{"compound": "diamond-cubic Ge", "system": "(001) surface plane, H-terminated 10.0 Å slab", "method": "DFT-PBE", "calculated smallest valence-to-conduction band gap at the same k-point [eV]": 1.093}
{"compound": "brookite TiO2", "space_group": "Pbca", "experiment": "band gap = 3.2 eV (brookite, direct)", "method": "DFT-HSE06", "calculated smallest valence-to-conduction band gap at the same k-point [eV]": 3.831}